First-principles data

five-coordinate site of α-AlF3(01-12), reaction Al* + 3 F* + Hdmae(g) → Al vacancy + AlF2(dmae)(g) + HF(g) (dmae = 2-dimethylaminoethoxide) at a top Al atom (originally bonded to 5 F), surface area of 1.92 nm² per cell | ωB97M-V//r²SCAN+rVV10 (remark: r2SCAN+rVV10 missed its lab check on which materials etch) | ΔE_rxn per atom removed (overall reaction): 4.57 eV
F-terminated m-ZrO2(-111) (18.0 F nm⁻²), reaction Zr* + 4 F* + 2 Sn(acac)2(g) → Zr vacancy + ZrF2(acac)2(g) + 2 SnF(acac)(g) at a top Zr atom (originally bonded to 6 F; already out on the surface, 6.4 Å from its lattice site), 1.33 nm² supercell with the surface rebuilt | HSE06-D3(BJ)//r²SCAN+rVV10 (remark: r2SCAN+rVV10 missed its lab check on which materials etch; the last uptake includes an O atom's return to its site; the surface has many rebuilt forms, and lower ones may exist; the surface is metastable, as it has a lower form) | ΔE_rxn per atom removed (overall reaction): 1.58 eV